Crystal & Functional & Remark & n-SBH [eV] & p-SBH [eV] \\
\hline
Sr5Si3–Si(100) interface, with Au segregation & r2SCAN with HSE06 band edges & this method failed its lab check & 0.50 & 0.62 \\
MoNi4–β-Ga2O3(001) interface & r2SCAN with HSE06 band edges & this method failed its lab check & 0.49 & 3.70 \\
ZrTe(10-11)/MgMoN2(0001) & r2SCAN+rVV10 with HSE06 band edges & this method failed a lab check: a barrier's change between two metals on one substrate & 1.47 & -0.19 \\
NbAu2(10-10)/MgTi2O5(001) & r2SCAN+rVV10 with HSE06 band edges & this method failed a lab check: a barrier's change between two metals on one substrate & 0.56 & 3.89 \\